the reactant complex of the gas-phase ligand exchange IrCl3 + SiH3N(CH3)2 → Ir(N(CH3)2)Cl2 + SiH3Cl (triplet) was studied in PBE0-D3(BJ)//ωB97X-D3(BJ) (remark: not checked against measurements; strong spin-orbit coupling is left out), where its ΔH_298 with respect to the isolated reactants equals -173.8 kJ/mol.